transition-state theory on optB88-vdW//r2SCAN+rVV10 run on amorphous SiO2 with 4.1 OH/nm², reaction [CH3O3S]* + Ru(tmm)(CO)3 → [CH3O3S]Ru(tmm)(CO)2* + CO (Ru(tmm)(CO)3 = tricarbonyl(trimethylenemethane)ruthenium) at a full inhibitor layer of methanesulfonic acid (bound by MeSO3H + OH* → CH3SO3* + H2O; 3.4 per nm²), less one molecule per cell,, 1.45 nm² supercell, gas pressure 10 Pa (remark: not checked against measurements; an unconfirmed saddle; one patch of a glass that a learned potential made; the slab has a lower form; with estimated vibrations) finished: log10 of the surface reaction rate constant relative to the adsorbed state, k in s⁻¹, T = 250 °C = -6.8
transition-state theory on ωB97M-V//r2SCAN+rVV10 run on amorphous HfO2 with 6.7 OH/nm², reaction O-[C8H11O2Si]* + Hf(NMe2)4 → O-Hf(NMe2)3* + [C8H11O2Si]NMe2* (Hf(NMe2)4 = tetrakis(dimethylamido)hafnium) at a full inhibitor layer of trimethoxy(phenyl)silane (bound by SiPh(OMe)3 + H* → SiC8H11O2* + CH4O; 2.5 per nm²), less one molecule per cell,, 1.19 nm² supercell, gas pressure 10 Pa (remark: not checked against measurements; an unconfirmed saddle; one patch of a glass that a learned potential made; the reference layer relaxed to a lower form; with estimated vibrations) finished: log10 of the surface reaction rate constant relative to the adsorbed state, k in s⁻¹, T = 250 °C = -0.8
transition-state theory on rev-vdW-DF2//r2SCAN+rVV10 run on amorphous Si3N4 with 4.3×10¹⁴ cm⁻² NH2 and 4.3×10¹⁴ cm⁻² NH, reaction N-H* + Ru(EtCp)(dmpd) → N-Ru(dmpd)* + EtCpH (Ru(EtCp)(dmpd) = (2,4-dimethylpentadienyl)(ethylcyclopentadienyl)ruthenium) at a full inhibitor layer of butanal (bound by butanal → C4H8O*; 0.9 per nm²), 1.16 nm² supercell, gas pressure 10 Pa (remark: not checked against measurements; crowded by its periodic images; its edge-sharing tetrahedra may be unusually reactive; one patch of a glass that a learned potential made; the slab has a lower form; with estimated vibrations) finished: log10 of the surface reaction rate constant relative to the adsorbed state, k in s⁻¹, T = 250 °C = -6.6
transition-state theory on rev-vdW-DF2//r2SCAN+rVV10 run on clean Mo(110), reaction Mo(PhEt)2 → Mo(PhEt)* + PhEt* (Mo(PhEt)2 = bis(ethylbenzene)molybdenum) at a full inhibitor layer of butanethiol (bound by BuSH → C4H9S* + ½ H2; 5.9 per nm²), less one molecule per cell,, 1.54 nm² supercell, gas pressure 10 Pa (remark: not checked against measurements; from a constrained structure, not a true saddle; the inhibitors move aside, over an unknown barrier; with estimated vibrations) finished: log10 of the surface reaction rate constant relative to the adsorbed state, k in s⁻¹, T = 250 °C = -68.4
transition-state theory on rev-vdW-DF2//r2SCAN+rVV10 run on bare W(110), reaction Ru(tmm)(CO)3 → Ru(tmm)(CO)2* + CO* (Ru(tmm)(CO)3 = tricarbonyl(trimethylenemethane)ruthenium) at a full inhibitor layer of pyridine (bound by pyridine → C5H4N* + ½ H2; 4.7 per nm²), 1.48 nm² cell, gas at 10 Pa (remark: not checked against measurements; a higher saddle may lie on the way; an unconfirmed saddle; the inhibitors move aside, over an unknown barrier; with estimated vibrations) finished: log10 of the surface reaction rate constant relative to the adsorbed state, k in s⁻¹, T = 250 °C = -13.8
transition-state theory on rev-vdW-DF2//r2SCAN+rVV10 run on bare (100) face of TiN, reaction Ru(chd)(CO)3 → C9H7O3Ru* + H* (by C-H scission, on the surface's metal atoms; Ru(chd)(CO)3 = tricarbonyl(1,3-cyclohexadiene)ruthenium) at a full inhibitor layer of acetylacetone (enol) (bound by Hacac → C5H7O2* + ½ H2; 3.4 per nm²), 1.78 nm² supercell, gas pressure 10 Pa (remark: not checked against measurements; from a constrained structure, not a true saddle; its electronic state is in doubt; with estimated vibrations) finished: log10 of the surface reaction rate constant relative to the adsorbed state, k in s⁻¹, T = 250 °C = -36.6
transition-state theory on HSE06-D3(BJ)//r2SCAN+rVV10 run on amorphous Al2O3 with 7.2 OH/nm², reaction [C11H19O2]* + MoO2Cl2 → Cl* + [C11H19O2]MoO2Cl* at a full inhibitor layer of 2,2,6,6-tetramethyl-3,5-heptanedione (enol) (bound by Hthd + OH* → C11H19O2* + H2O; 1.8 per nm²), less one molecule per cell,, 1.11 nm² supercell, gas pressure 10 Pa (remark: not checked against measurements; one patch of a glass that a learned potential made; the slab has a lower form; with estimated vibrations) finished: log10 of the surface reaction rate constant relative to the adsorbed state, k in s⁻¹, T = 400 °C = 2.1
transition-state theory on HSE06-D3(BJ)//r2SCAN+rVV10 run on amorphous TiO2 with 4.1 OH/nm², reaction O-H* + Ti(NMe2)4 → O-Ti(NMe2)3* + HNMe2 (Ti(NMe2)4 = tetrakis(dimethylamido)titanium) at a full inhibitor layer of (dimethylamino)trimethylsilane (bound by SiMe3(NMe2) + H* → SiC3H9* + C2H7N; 3.4 per nm²), less one molecule per cell,, 1.46 nm² supercell, gas pressure 10 Pa (remark: not checked against measurements; one patch of a glass that a learned potential made; with estimated vibrations) finished: log10 of the surface reaction rate constant relative to the adsorbed state, k in s⁻¹, T = 250 °C = 11.2, log10 of the reverse rate constant in s⁻¹ at 250 °C = 9.2, log10 of the probability of reaction per gas-surface collision at 250 °C = -0.4
transition-state theory on rev-vdW-DF2//r2SCAN+rVV10 run on Si(110) slab with one H adsorbed on each Si atom of the top layer, reaction Si-H* + PCl3 → Si-PCl2* + HCl, 1.25 nm² supercell, gas pressure 10 Pa (remark: this method missed its lab check on sticking probabilities; with estimated vibrations) finished: log10 of the surface reaction rate constant relative to the adsorbed state, k in s⁻¹, T = 250 °C = -4.2
transition-state theory on rev-vdW-DF2//r2SCAN+rVV10 run on bare Cu(111), reaction RuCp2 → Ru(C5H5)* + C5H5* (RuCp2 = bis(cyclopentadienyl)ruthenium), 0.88 nm² cell, gas at 10 Pa (remark: this method missed its lab check on sticking probabilities; the saddle may be that of another motion; with estimated vibrations) finished: log10 of the surface reaction rate constant relative to the adsorbed state, k in s⁻¹, T = 250 °C = -12.2
transition-state theory on rev-vdW-DF2//r2SCAN+rVV10 run on bare Co(0001), reaction Hf(NMe2)4 → Hf(NMe2)3* + NMe2* (Hf(NMe2)4 = tetrakis(dimethylamido)hafnium) at a full inhibitor layer of 3-hexyne (bound by hexyne → C6H9* + ½ H2; 3.4 per nm²), 1.47 nm² cell, gas at 10 Pa (remark: not checked against measurements; from a constrained structure, not a true saddle; with estimated vibrations) finished: log10 of the surface reaction rate constant relative to the adsorbed state, k in s⁻¹, T = 250 °C = -25.3
transition-state theory on optB88-vdW//r2SCAN+rVV10 run on amorphous Ta2O5 with 4.7 OH per nm², reaction [C4H9S]* + Ru(EtCp)2 → EtCp* + [C4H9S]Ru(EtCp) (Ru(EtCp)2 = bis(ethylcyclopentadienyl)ruthenium) at a full inhibitor layer of butanethiol (bound by BuSH + OH* → C4H9S* + H2O; 3.1 per nm²), less one molecule per cell,, 1.27 nm² cell, gas at 10 Pa (remark: not checked against measurements; from a constrained structure, not a true saddle; one patch of a glass that a learned potential made; the products lie above the transition state; the slab has a lower form; with estimated vibrations) finished: log10 of the surface reaction rate constant relative to the adsorbed state, k in s⁻¹, T = 250 °C = -10.0